r2SCAN+U and HSE06 predicts that Ca1 F5 Mn1 (C2/c) has a strongest infrared line wavenumber of 602 cm-1, an intensity of the strongest IR band of 691 km/mol, a total infrared intensity of 2275 km/mol and a highest infrared-active longitudinal optical mode frequency of 731 cm-1.

DFT-r2SCAN gives Ba1 Nd2 S5 Zn1 (I4/mcm) a strongest infrared line wavenumber of 135 cm-1, an intensity of the strongest IR band of 1769 km/mol, a total infrared intensity of 4294 km/mol and a highest infrared-active longitudinal optical mode frequency of 399 cm-1.

r2SCAN+U and HSE06 predicts that CsFe(SO4)2 (P-3) has a strongest infrared line wavenumber of 1033 cm-1, an intensity of the strongest IR band of 5875 km/mol, a total infrared intensity of 10224 km/mol and a highest infrared-active longitudinal optical mode frequency of 1267 cm-1.

DFT-r2SCAN gives In3 N1 O3 (R-3m) a strongest infrared line wavenumber of 313 cm-1, an intensity of the strongest IR band of 1682 km/mol, a total infrared intensity of 5235 km/mol and a highest infrared-active longitudinal optical mode frequency of 708 cm-1.

DFT-r2SCAN predicts that RbF·H2O (Pnma) has a strongest infrared line wavenumber of 3215 cm-1, an intensity of the strongest IR band of 2046 km/mol, a total infrared intensity of 3491 km/mol and a highest infrared-active longitudinal optical mode frequency of 3339 cm-1.

DFT-r2SCAN predicts that RbIO4 (rubidium metaperiodate) (I4_1/a) has a strongest infrared line wavenumber of 853 cm-1, an intensity of the strongest IR band of 595 km/mol, a total infrared intensity of 1398 km/mol and a highest infrared-active longitudinal optical mode frequency of 884 cm-1.

r2SCAN+rVV10 and r2SCAN gives BiF5 (bismuth(V) fluoride) (I4/m) a strongest infrared line wavenumber of 444 cm-1, an intensity of the strongest IR band of 427 km/mol, a total infrared intensity of 1090 km/mol and a highest infrared-active longitudinal optical mode frequency of 627 cm-1.

r2SCAN+rVV10 and r2SCAN gives hexagonal cesium cadmium trichloride a strongest infrared line wavenumber of 242 cm-1, an intensity of the strongest IR band of 224 km/mol, a total infrared intensity of 678 km/mol and a highest infrared-active longitudinal optical mode frequency of 294 cm-1.